{"compound": "Ag4Zn2TiGeS8", "space_group": "C2", "method": "SevenNet-0 (machine-learned potential)", "shear modulus (Hill average) [GPa]": 14.48, "Young's modulus (Hill average) [GPa]": 39.71, "Poisson's ratio (Hill average)": 0.371, "longitudinal speed of sound in a polycrystal [km/s]": 4.014, "transverse speed of sound in a polycrystal [km/s]": 1.817, "elastic Debye temperature [K]": 216.9}
{"compound": "Al7N2P3As2", "space_group": "R3m", "method": "PET-OMAD-S (machine-learned potential)", "shear modulus (Hill average) [GPa]": 36.79, "Young's modulus (Hill average) [GPa]": 97.28, "elastic constant C11 [GPa]": 132.6, "elastic constant C12 [GPa]": 70.91, "elastic constant C13 [GPa]": 55.18, "elastic constant C33 [GPa]": 199.4}
{"compound": "Ag3VTe4", "space_group": "P-43m", "method": "PET-OMAD-S (machine-learned potential)", "shear modulus (Hill average) [GPa]": 4.24, "Young's modulus (Hill average) [GPa]": 11.55, "elastic constant C11 [GPa]": 25.60, "elastic constant C12 [GPa]": 8.19, "elastic constant C44 [GPa]": 2.50, "Poisson's ratio (Hill average)": 0.362}
{"compound": "Ti4IrRh3As4", "space_group": "P-43m", "system": "cell parameters taken from Hf4IrRh3As4", "method": "PET-OMAD-S+D3(BJ) (machine-learned potential)", "shear modulus (Hill average) [GPa]": 51.42, "Young's modulus (Hill average) [GPa]": 135.5, "elastic constant C11 [GPa]": 170.9, "elastic constant C12 [GPa]": 99.98, "elastic constant C44 [GPa]": 65.97, "Poisson's ratio (Hill average)": 0.317}